Calculated properties

At the WC level, hexagonal ordered Ta0.5Nb0.5C (space group P-6, hexagonal) shows a cell volume per atom of 12.0 A^3/atom.
At the DFT (PBE) level, LiMg6InO8 (space group P4/mmm) (+1.5% biaxial strain in the (110) plane) shows an energy relative to the unstrained structure of 4.138 meV/atom and an average in-plane stress (tensile positive) of 4.598 GPa.
At the DFT (PBEsol) level, trigonal HfSnS2Se2 (space group P3m1, trigonal) ((0001) biaxial strain, ε = -1.5%) shows a hole conductivity effective mass (directional harmonic mean) of 0.362 m_0.
According to SevenNet-l3i5 (machine-learned potential), trigonal Bi2YLuO6 (space group P3m1, trigonal) has a lowest Γ-point phonon frequency excluding acoustic modes (imaginary reported as negative) of 41.74 cm⁻¹.